formula	symmetry	system	method	remark	result	measured
wurtzite BeO	P63mc	-1% biaxial strain in the (10-10) plane	PBEsol	without LO-TO splitting	ω_max(Γ) 882 cm⁻¹	unstrained BeO (bromellite, P63mc): highest zone-centre phonon = 1097 cm⁻¹ (Raman)
AlB3N4	P-4m2	+3% uniaxial strain along [110], other dimensions held	WC	-	elastic strain energy 10.57 meV/atom; uniaxial normal stress (compression negative) 16.38 GPa	-
trigonal CsNa2ScP2O8	P-3m1, #164	-	r²SCAN	-	formation energy per atom -2.72 eV atom⁻¹	-
triclinic SrAu2SiSSe3	P1, #1	-	PBEsol	-	formation energy per atom -0.70 eV atom⁻¹	-
tetragonal NiAgIn4	P4/mmm, #123	-	LAK	-	DOS within ~0.2 eV of E_F 0.338 states/eV per atom	-
rhombohedral Al	R-3m, #166	-	r²SCAN	-	density 1.913 g/cm3; unit-cell edge length c 19.31 Å; average distance from Al to its 6 nearest neighbors 2.683 Å	Al (phase not stated): density = 2.7 g/cm³ (293 K, cubic)
tetragonal Mg2Zn3O5	I-4m2, #119	-3% equibiaxial strain in (001)	HSE06	-	theoretical energy band gap 3.09 eV	Zn0.6Mg0.4O (alloy, wurtzite, P63mc): optical gap = 4.35 eV (film, 298 K, direct-gap plot, excitonic edge, barrier layer, optical transmittance)
tetragonal CaMgBiH	P4/nmm, #129	-	TPSSh	-	theoretical smallest direct gap 1.246 eV	-
monoclinic SrSe3	Pc, #7	-	r²SCAN	-	unit-cell edge length a 5.363 Å; b-axis lattice constant 7.415 Å; unit-cell edge length c 7.513 Å; density 4.635 g/cm3; nearest-neighbor distance averaged over all atoms 2.570 Å; conventional unit cell angle β 128.9 degrees	-
orthorhombic TeO3	Pnnm, #58	-	r2SCAN+D3(BJ)	-	lowest q = 0 optical phonon frequency ν_opt (minus sign if imaginary) 78.74 cm⁻¹	-
orthorhombic Ca2Al2Se5	Ima2, #46	-	PBEsol	without LO-TO splitting	ω_max(Γ) 363 cm⁻¹	-
rhombohedral LaCoH6	R-3m, #166	-	HSE06+BSE	doubtful	E_b^exc of the direct-exciton ground state 0.643 eV; BSE refractive index at 589 nm 2.718	-
hexagonal RbZnP	P63/mmc, #194	using the KZnP cell parameters	TASK	-	theoretical energy band gap 1.99 eV	-
tetragonal CuAlSe2	P42/m, #84	+2.25% (001) biaxial strain, out-of-plane dimension fixed	SOGGA	-	lowest q = 0 optical phonon frequency ν_opt (minus sign if imaginary) 45.16 cm⁻¹	-
tetragonal Zn4O3S	I-42m, #121	-	r²SCAN	without LO-TO splitting	ω_max(Γ) 500 cm⁻¹	-
1T-NbTe2	P-3m1	+2.25% uniaxial strain along [11-20], other dimensions held	r2SCAN+D3(BJ)	-	lowest q = 0 optical phonon frequency ν_opt (minus sign if imaginary) 110.8 cm⁻¹	-
tetragonal Ba2AuAlO4	P4/mmm, #123	-	HSE06+BSE	-	median of the energy distribution of optical transitions 7.427 eV	-
hexagonal PtNi5	P-6m2, #187	+1.5% equibiaxial strain in (0001)	PET-OMat-S (machine-learned potential)	-	lowest q = 0 optical phonon frequency ν_opt (minus sign if imaginary) 52.77 cm⁻¹	-
cubic TiTaNbRh	F-43m, #216	-	LDA	-	volume 15.4 Å³/atom	-
cubic Pd4Al7In	P-43m, #215	-	PET-OMAD-S (machine-learned potential)	-	modulus of rigidity (Hill average) 33.97 GPa; polycrystalline Young's modulus (Hill) 92.72 GPa; highest Gamma-point phonon wavenumber of the calculated cell 305.6 cm⁻¹; formation energy referenced to the Fm-3m phases of PdAl2 and PdIn2 19.71 meV/atom; VRH Poisson's ratio 0.365; polycrystalline longitudinal sound velocity 5.267 km/s	-
tetragonal Hf5NbPd2	I4/mmm, #139	-	r²SCAN	-	formation energy per atom -0.34 eV atom⁻¹	-
monoclinic Cs4AuCuAs2	C2/m, #12	at a pressure of 8 GPa	r²SCAN	-	maximum first-shell Cs–neighbour separation r_max 4.017 Å; volumetric strain -21.56 %	-
trigonal GaAl5PAs5	P3m1, #156	-2.4% equibiaxial strain in (0001)	HSE06	-	theoretical energy band gap 1.91 eV	-
monoclinic MgZn2Hg3Se4Te2	Cm, #8	-	r²SCAN	-	volume 28.5 Å³/atom	-
Cu3Au-type Mn3Ge	-	uniaxial strain ∥ [001]: +1.2%	LAK	doubtful	volume 16.0 Å³/atom	-
trigonal TlGaAlP3	P3m1, #156	-	M06-2X	-	theoretical smallest direct gap 3.715 eV	-
MoNi	P4/nmm	-	WC	-	DOS within ~0.2 eV of E_F 1.216 states/eV per atom; average band velocity magnitude at E_F 2.121 10⁵ m/s	-
trigonal Sb4Se4Br3Cl	P3m1, #156	-	rVV10	-	formation energy per atom -0.58 eV atom⁻¹	-
tetragonal Ta3Be2	P4/mbm, #127	using the Ta3B2 cell parameters	PBEsol	-	DOS within ~0.2 eV of E_F 0.795 states/eV per atom	-
Ta2WSiC4	P3m1	-	HSE06	-	DOS within ~0.2 eV of E_F 0.351 states/eV per atom; modulus of rigidity (Hill average) 71.43 GPa; polycrystalline Young's modulus (Hill) 194.5 GPa; C11 348.6 GPa; C12 155.4 GPa; C13 171.0 GPa	-
cubic BaSnF6	Fm-3m, #225	+1.6% (001) biaxial strain, out-of-plane dimension fixed	PBEsol+D3	without LO-TO splitting	ω_max(Γ) 561 cm⁻¹	-
cubic LiBa2NbO6	Fm-3m, #225	-	SOGGA	doubtful: a missing or small moment may come from starting with too little spin, or none	DOS within ~0.2 eV of E_F 1.197 states/eV per atom	-